{"formula": "non-crystalline In–Ga–Zn oxide with [In]:[Ga]:[Zn] = 4:1:1", "case": "O atom (bonded to 3 In and 1 Ga at 1.96 to 2.27 Å), pristine structure from quench run 3", "xc": "r²SCAN", "remark": "such values missed their lab check; a learned potential made the glass", "quadrupole coupling C_Q of ¹⁷O [MHz]": 2.09, "field-gradient asymmetry η": 0.31}
{"formula": "N occupying the oxygen site in underdense a-InGaZnO4 (ρ = 5.24 g cm⁻³)", "case": "site-averaged", "xc": "HSE06", "remark": "a learned potential made the glass; not checked against measurements, and a related check on crystals missed; the RPA puts such levels lower in energy", "transition level below conduction band (+1/-1) [eV]": 1.07}
{"formula": "T-phase (P42/nmc) ZrO2 (112) film with 8 layers of metal ions and vacuum on both sides", "case": "indexed in a 3.6 × 3.6 × 5.2 Å basis, double-sided NH3 adsorption, 1 per side per 37 Å² cell", "xc": "r2SCAN+rVV10", "remark": "not checked against measurements; it may have no barrier to the lower form; sensitive to the arrangement of H; only metastable", "mean bond length in cation layer 1 (counted from the face with the higher vacuum level) [Å]": 2.104, "mean bond length in cation layer 2 (counted from the face with the higher vacuum level) [Å]": 2.119, "mean bond length in cation layer 3 (counted from the face with the higher vacuum level) [Å]": 2.180, "mean bond length in cation layer 4 (counted from the face with the higher vacuum level) [Å]": 2.145, "mean bond length in cation layer 5 (counted from the face with the higher vacuum level) [Å]": 2.150, "mean bond length in cation layer 6 (counted from the face with the higher vacuum level) [Å]": 2.169}
{"formula": "Gd-doped wurtzite AlN with Gd on 33.3% of cation sites", "case": "(0001) growth plane, +1% biaxial strain, one quasi-random Al32Gd16N48 simulation cell, free of domain walls", "xc": "LDA", "remark": "not checked against measurements", "piezoelectric constant e33 [C/m²]": 2.21, "piezoelectric constant e31 [C/m²]": -0.76, "piezoelectric constant e15 [C/m²]": -0.39, "piezoelectric constant e31,f of a clamped film [C/m²]": -1.97}
{"formula": "atomic Co adsorbed on Co/Si-terminated CoSi(100) precovered with 12.8 Si per nm²", "case": "surface cell area 1.56 nm²", "xc": "RPBE//rev-vdW-DF2", "remark": "the same calculation in rev-vdW-DF2 missed its lab check on clean surfaces; the surface itself rearranges; the layer rearranges into a higher form than its reference, and a lower one may exist; the clean surface's cell may differ in width", "change in adsorption energy from the clean surface (positive if weaker) [eV]": -1.28}
{"formula": "reaction Ru(chd)* → Ru* + chd* on Ru(0001)", "case": "chd: 1,3-cyclohexadiene", "xc": "optB88-vdW//rev-vdW-DF2", "remark": "the same calculation in rev-vdW-DF2 missed its lab check", "activation barrier from the adsorbed reactant [eV]": 0.64}
{"formula": "gas-phase dissociative electron attachment e⁻ + AcOnBu → CH3CH2CH2CH2OCO + CH3⁻", "case": "parent molecule: butyl acetate", "xc": "B2GP-PLYP-D3(BJ)//ωB97X-D3(BJ)", "remark": "not checked against measurements", "thermochemical threshold energy at 0 K [eV]": 3.95}
{"formula": "ZB GaAs", "case": "substitutional Si impurity at the Ga site, defect charge of +1", "xc": "HSE06", "distance from Si to As (the 4 nearest As) [Å]": 2.40, "stretching force constant between Si and As (the 4 nearest As) [eV/Å²]": 6.6}